Simulation summary

Q: What does r2SCAN+rVV10 give for NaScBi in I4/mmm?
A: The density is 5.35 g/cm³, the energy above competing phases is 105 meV/atom, the cohesive energy is 3.17 eV/atom and the states at Fermi level is 0.41 per eV per atom.

Q: What does DFT-PBEsol give for Co2CrSi2Ti in Pmn21?
A: The bulk modulus is 200 GPa.

Q: What does DFT-HSE06 give for kyanite-type Al2GeO5?
A: The volume is 9.7 Å³ per atom.

Task: estimate the r2SCAN+rVV10 result for Mo3Se4 in R-3.
Answer: bulk modulus 42 GPa

Task: estimate the r2SCAN+U+rVV10 result for the CuO4Re (010) surface in P2/c.
Answer: surface energy 0.41 J/m²

Q: What does DFT-r2SCAN give for Ti2CoAl3 in P-4m2?
A: The energy of formation is -0.47 eV per atom.

Task: estimate the DFT-r2SCAN result for the C2HfN4 (100) surface in P21/c.
Answer: surface energy 0.46 J/m²

Task: estimate the DFT-HSE06 result for As5B4Ga in C2.
Answer: calculated least direct gap 1.74 eV